Within r2SCAN, a Ga atom (bonded to 4 O; 3.33 Å from the defect) at interstitial H (charge +1; as a hydroxyl; nearest metals Ga at 2.4 Å, Zn at 2.4 Å, In at 3.1 Å, Ga at 3.3 Å and Ga at 3.3 Å) in amorphous InGaZnO4 of low density (5.24 g/cm³) (remark: such values missed their lab check; a learned potential made the glass) is found to have a nuclear quadrupole coupling constant C_Q of ⁷¹Ga of 24.3 MHz and an EFG tensor asymmetry of 0.46.

A Ga atom (bonded to 4 O at 1.81 to 1.94 Å) in amorphous mixed oxide of indium, gallium and zinc in the atomic proportions 1:3:2 (quenched sample no. 4, free of defects) was studied in HSE06 on r2SCAN geometries (remark: such values missed their lab check; a learned potential made the glass), where its nuclear quadrupole coupling constant C_Q of ⁷¹Ga equals 27.8 MHz.

A Ga atom (bonded to 5 O; 3.18 Å from the defect) at an O vacancy (charge 0; the missing O was bonded to 2 Ga and 1 Zn; nearest metals Ga at 1.5 Å, Ga at 1.7 Å, Zn at 2.2 Å, Ga at 3.2 Å and Ga at 3.3 Å) in amorphous Ga-Zn oxide (Ga:Zn = 2:1) was studied in LAK on r2SCAN geometries (remark: such values missed their lab check; a learned potential made the glass), where its nuclear quadrupole coupling constant C_Q of ⁷¹Ga equals 14.1 MHz.

A Ga atom (bonded to 5 O; to 6 O without the defect; 2.17 Å from the defect) at an O vacancy holding one H (charge +1; as H on metal; the missing O was bonded to 3 Ga; nearest metals Ga at 1.8 Å, Ga at 2.0 Å, Ga at 2.2 Å, Ga at 3.1 Å and Zn at 3.1 Å) in amorphous mixed oxide of indium, gallium and zinc in the atomic proportions 1:4:1 was studied in LAK on r2SCAN geometries (remark: such values missed their lab check; a learned potential made the glass), where its nuclear quadrupole coupling constant C_Q of ⁷¹Ga equals -21.4 MHz.

Within r2SCAN, a Ga atom (bonded to 4 O; 4.00 Å from the defect) at an O vacancy holding two H (charge +2; as one H on metal and a hydroxyl; the missing O was bonded to 1 Ga and 3 Zn; nearest metals Zn at 1.8 Å, Zn at 1.9 Å, Zn at 2.1 Å, Ga at 2.4 Å and In at 3.4 Å) in amorphous mixed oxide of indium, gallium and zinc in the atomic proportions 1:2:1 (remark: such values missed their lab check; a learned potential made the glass) is found to have a nuclear quadrupole coupling constant C_Q of ⁷¹Ga of 10.8 MHz and an EFG tensor asymmetry of 0.63.

A Ga atom (bonded to 5 O; 3.96 Å from the defect) at an O vacancy (charge 0; the missing O was bonded to 3 Ga; nearest metals Ga at 1.4 Å, Ga at 1.5 Å, Ga at 2.3 Å, Ga at 3.2 Å and Ga at 3.6 Å) in Ga2O3 with an amorphous structure was studied in r2SCAN (remark: such values missed their lab check; a learned potential made the glass), where its nuclear quadrupole coupling constant C_Q of ⁷¹Ga equals 25.8 MHz and its EFG tensor asymmetry equals 0.08.

Within LAK on r2SCAN geometries, a Ga atom (bonded to 5 O at 1.91 to 2.01 Å) in amorphous Ga-Zn oxide (Ga:Zn = 1:1) (defect-free, quenched sample 2) (remark: such values missed their lab check; a learned potential made the glass) is found to have a nuclear quadrupole coupling constant C_Q of ⁷¹Ga of -20.6 MHz.

A Ga atom (bonded to 4 O at 1.82 to 1.91 Å) (the higher in coupling of 2 such) in amorphous mixed oxide of indium, gallium and zinc in the atomic proportions 2:2:1 (quenched sample no. 6, free of defects) was studied in LAK on r2SCAN geometries (remark: such values missed their lab check; a learned potential made the glass), where its nuclear quadrupole coupling constant C_Q of ⁷¹Ga equals 24.9 MHz.

A Ga atom (bonded to 4 O; 3.58 Å from the defect) at interstitial H (charge +1; as a hydroxyl; nearest metals Ga at 2.4 Å, Zn at 2.5 Å, Zn at 2.6 Å, Ga at 2.8 Å and Zn at 3.1 Å) in amorphous Ga-Zn mixed oxide with a molar Ga-to-Zn ratio of 1:2 was studied in LAK on r2SCAN geometries (remark: such values missed their lab check; a learned potential made the glass), where its nuclear quadrupole coupling constant C_Q of ⁷¹Ga equals -10.6 MHz.

A Ga atom (bonded to 5 O at 1.86 to 2.24 Å) in amorphous mixed oxide of indium, gallium and zinc in the atomic proportions 3:2:1 (quenched sample no. 2, free of defects) was studied in r2SCAN with semicore states (remark: such values missed their lab check; a learned potential made the glass), where its nuclear quadrupole coupling constant C_Q of ⁷¹Ga equals 11.6 MHz.

A Ga atom (bonded to 4 O; 2.55 Å from the defect) at interstitial H (charge -1; as H on metal; nearest metals Ga at 1.7 Å, Ga at 2.0 Å, Ga at 2.5 Å, Zn at 2.9 Å and Ga at 3.1 Å) in amorphous Ga-Zn mixed oxide with a molar Ga-to-Zn ratio of 5:1 was studied in r2SCAN (remark: such values missed their lab check; a learned potential made the glass; usually not the lowest form at this charge), where its nuclear quadrupole coupling constant C_Q of ⁷¹Ga equals -14.4 MHz and its EFG tensor asymmetry equals 0.74.

A Ga atom (bonded to 4 O; to 5 O without the defect; 2.36 Å from the defect) at an O vacancy (charge +2; the missing O was bonded to 2 In, 1 Ga and 1 Zn; nearest metals Zn at 2.2 Å, Ga at 2.4 Å, In at 2.4 Å, In at 2.6 Å and Zn at 3.5 Å) in amorphous mixed oxide of indium, gallium and zinc in the atomic proportions 2:1:1 was studied in HSE06 on r2SCAN geometries (remark: such values missed their lab check; a learned potential made the glass), where its nuclear quadrupole coupling constant C_Q of ⁷¹Ga equals 19.6 MHz.

A Ga atom (bonded to 4 O at 1.82 to 1.85 Å) in amorphous In-Ga mixed oxide with a molar In-to-Ga ratio of 3:1 (quenched sample no. 4, free of defects) was studied in r2SCAN with semicore states (remark: such values missed their lab check; a learned potential made the glass), where its nuclear quadrupole coupling constant C_Q of ⁷¹Ga equals 9.3 MHz.

A Ga atom (bonded to 4 O; 2.82 Å from the defect) at an O vacancy holding two H (charge +2; as one H on metal and a hydroxyl; the missing O was bonded to 2 In and 2 Ga; nearest metals Ga at 1.8 Å, Ga at 2.2 Å, In at 2.4 Å, In at 2.5 Å and Zn at 3.5 Å) in amorphous mixed oxide of indium, gallium and zinc in the atomic proportions 4:2:3 was studied in HSE06 on r2SCAN geometries (remark: such values missed their lab check; a learned potential made the glass; the sign means little, as η is near 1), where its nuclear quadrupole coupling constant C_Q of ⁷¹Ga equals 8.5 MHz.

A Ga atom (bonded to 4 O; 2.51 Å from the defect) at interstitial H (charge +1; as a hydroxyl; nearest metals Ga at 2.3 Å, Ga at 2.4 Å, Ga at 2.5 Å, Ga at 2.8 Å and Ga at 3.4 Å) in amorphous In-Ga mixed oxide with a molar In-to-Ga ratio of 1:5 was studied in r2SCAN (remark: such values missed their lab check; a learned potential made the glass; includes a lasting rearrangement of the glass; the sign means little, as η is near 1), where its nuclear quadrupole coupling constant C_Q of ⁷¹Ga equals -14.1 MHz and its EFG tensor asymmetry equals 0.90.

A Ga atom (bonded to 4 O; 3.56 Å from the defect) at interstitial H (charge +1; as a hydroxyl; nearest metals Ga at 2.5 Å, Ga at 2.5 Å, Ga at 2.7 Å, Ga at 3.3 Å and Ga at 3.5 Å) in amorphous In-Ga mixed oxide with a molar In-to-Ga ratio of 1:2 was studied in LAK on r2SCAN geometries (remark: such values missed their lab check; a learned potential made the glass), where its nuclear quadrupole coupling constant C_Q of ⁷¹Ga equals -11.4 MHz.